DFT results

## YNi2Ga2 (I4/mmm, tetragonal)
r2SCAN results
R at λ = 450 nm: 46 %
R at λ = 550 nm: 57 %
R at λ = 633 nm: 65 %
R at λ = 650 nm: 66 %

## TmCu2Si2 (I4/mmm, tetragonal)
r2SCAN results
R at λ = 450 nm: 47 %
R at λ = 550 nm: 47 %
R at λ = 633 nm: 53 %
R at λ = 650 nm: 53 %

## Y3S4 (I4/mmm)
r2SCAN results
R at λ = 450 nm: 18 %
R at λ = 550 nm: 13 %
R at λ = 633 nm: 10 %
R at λ = 650 nm: 9 %

## Ti3MnCu2Al3 (P-62m, hexagonal)
r2SCAN results
R at λ = 450 nm: 51 %
R at λ = 550 nm: 57 %
R at λ = 633 nm: 62 %
R at λ = 650 nm: 62 %